Simulation summary

Crystal & Symmetry & System & Functional & Remark & Result \\
\hline
amorphous SiO2 with 4.1 OH per nm² & - & reaction [C2H2N3]* + MoO2Cl2 → Cl* + [C2H2N3]MoO2Cl at a full inhibitor layer of 1,2,4-triazole (bound by triazole + OH* → C2H2N3* + H2O; 3.4 per nm²), 1.45 nm² cell, gas at 10 Pa & transition-state theory on HSE06-D3(BJ)//r2SCAN+rVV10 & not checked against measurements; from a constrained structure, not a true saddle; one patch of a glass that a learned potential made; the slab has a lower form; with estimated vibrations & log10 of the net rate per site in s⁻¹ at 250 °C, ignoring competing reactions -7.5; log10 of the net rate per site in s⁻¹ at 400 °C, ignoring competing reactions -5.9; log10 of the net rate per site in s⁻¹ at 550 °C, ignoring competing reactions -4.8 \\
pristine amorphous Al2O3 & - & reaction MoF6 → MoF5* + F*, 1.11 nm² cell & r2SCAN+rVV10 & this method missed its lab check on barriers; a higher saddle may lie on the way; one patch of a glass that a learned potential made; the adsorbed molecule has a nearly broken bond & barrier height measured from the adsorbed state 0.16 eV \\
pristine Ru(0001) & - & (tert-butyl)(dimethylamino)dimethylsilane adsorbed, 1.01 nm² cell, gas at 10 Pa & transition-state theory on rev-vdW-DF2//r2SCAN+rVV10 & this method missed its lab check on desorption & lg θeq for molecular adsorption at 250 °C, with no reactions considered -6.5 \\
aqueous oxidation of the Ge-Ge bond of Ge(GeH3)(SiH3)(OH)-GeH3 (a cluster model of SiGe) by HO2⁻ & - & 3 further explicit waters, etchant at 1 mol/L, an alternative to the lowest path found, multistep oxidation & LC-ωPBE-D3(BJ)/SMD//B3LYP-D4 & this method missed its lab check; rough, as a constrained structure stands in for a saddle; ωB97M-V's barriers for Ge and SiGe are far above those from measured etch rates & ΔG‡ at 25 °C (maximum rise in G from the reactants or any prior minimum) 115.6 kJ mol⁻¹ \\
the gas-phase reaction PH2(tBu) → PH(tBu) + H & - & - & ωB97M(2)//PBE0-D3(BJ) & - & bond dissociation enthalpy at 298 K 343.9 kJ mol⁻¹ \\
Rh & Fm-3m & free-standing 3.08 nm thick (111) film, 14 atomic layers, 300 K, current along [1-21] & RPBE on rescaled r2SCAN geometries & not checked against measurements; functionals differ widely on its moments & width-normalised Sharvin conductance GSh/W 70.2 G₀/nm; specific ballistic conductance Gb/A 1.75 ×10¹⁵ S/m²; per-area ballistic conductance ratio (G/A)/(G/A)_bulk 0.775; electrical conductivity normalized to the bulk value for the same constant relaxation time 0.650 \\
amorphous HfO2 with 6.7 OH per nm² & - & reaction MoO2Cl2 → MoO2Cl* + Cl* at a full inhibitor layer of trimethoxy(propyl)silane (bound by Si(nPr)(OMe)3 + H* → SiC5H13O2* + CH4O; 2.5 per nm²), 1.19 nm² cell & optB88-vdW//r2SCAN+rVV10 & not checked against measurements; from a constrained structure, not a true saddle; one patch of a glass that a learned potential made; the top may be a constrained point on the way into the layer & apparent barrier (transition state vs. separated reactants) -0.18 eV; ΔETS, inhibited minus uninhibited surface, each at its best site 1.34 eV \\
Si(NHSiH3)2F-NHSiH3 + N(CH3)4⁺/OH⁻ reaction in water (Si–N cleavage, silicon nitride cluster model) & - & 3 further explicit waters, etchant at 1 mol/L, its parts already together, associative path & ωB97M-V/SMD//B3LYP-D4 & this method missed its lab check & G(reactant complex) − G(separated reactants) at 25 °C 19.0 kJ mol⁻¹; ΔG‡(TS1) vs. separated reactants (Si–O formation, 25 °C) 34.9 kJ mol⁻¹; Gibbs free energy of the first intermediate (adduct) relative to the separated reactants at 25 °C -22.4 kJ mol⁻¹; Gibbs free energy change from the separated reactants to the second intermediate, an adduct, at 25 °C 12.4 kJ mol⁻¹; Gibbs free energy of TS3 (Si-N bond cleavage and H transfer) relative to the separated reactants at 25 °C 15.6 kJ mol⁻¹; Gibbs free energy change from the separated reactants to the product complex at 25 °C -37.7 kJ mol⁻¹ \\
H2O adsorbed on fluorinated rutile TiO2(110), with 5.2 terminal F and 5.2 bridging F per nm² & - & coverage 0.87 per nm², intact & ωB97M-V//r2SCAN+rVV10 & not checked against measurements; depends on the slab's thickness; the surface is metastable, as it has a lower form & adsorption energy (negative if bound) -0.48 eV \\
gas-phase dissociative ionization e⁻ + RuCp(allyl) → Ru(allyl) + Cp⁺ + 2 e⁻ & - & - & r2SCAN-D4//ωB97X-D3(BJ) & not checked against measurements & 0 K thermochemical threshold energy 12.52 eV \\
Al replacing Ni at the coincidence interface of NiAl(110) with O-terminated α-quartz SiO2(0001) & - & one antisite atom per 1.74 nm², matched at 15:8 surface cells, rotated by 30°, SiO2 strained by 2.9% and 0.8% & GGA-PBEsol & the same calculation in r2SCAN missed its lab check; an idealized interface, with no sites tried inside the SiO2; the partner has distorted; the conductor would break within itself first; the fracture surfaces are metastable; the bare oxygen-rich face may have a lower form & change in work of separation per antisite atom from the Rice–Wang model, antisite on the NiAl fracture surface, negative for embrittlement -0.47 eV \\
pyrite-type NiAs2 & Pa-3 & r2SCAN structure & HSE & - & average Fermi velocity 4.67 ×10⁵ m/s \\